Simulation summary

Formula  Space group  Case  Theory  Remark  Result
TiFeTe4  P2/m  -  rVV10  -  density of states within about 0.4 eV of the Fermi energy 0.782 states/eV per atom; maximum local spin moment 1.644 Bohr magnetons
ordered W0.25Mo0.75Ru3  Pmm2  uniaxially strained by -1% along [001]  GGA-PBEsol  -  density of states within about 0.4 eV of the Fermi energy 0.949 states/eV per atom; longitudinal stress in uniaxial tension (+) or compression (−) -4.462 GPa
MnGa4  Im-3m  uniaxially strained by -1% along [110]  GGA-PBE  doubtful  density of states within about 0.4 eV of the Fermi energy 0.350 states/eV per atom
σ-Ta2Al  P42/mnm  at 7.5 GPa  GGA-PBEsol  -  density of states within about 0.4 eV of the Fermi energy 0.602 states/eV per atom